At the HSE06 hybrid DFT level, orthorhombic intermetallic Au$_{5}$Al$_{3}$ in No. 65 (remark: doubtful: it includes the strain energy of another functional's geometry) shows a formation energy from the elements of -0.3 eV/atom. According to GGA-PBEsol, KNaBi2Ti4O12 in Amm2 (remark: doubtful: it relaxed to a cell whose proportions differ from the given one's by over 8%) has a formation energy from the elements of -2.5 eV/atom.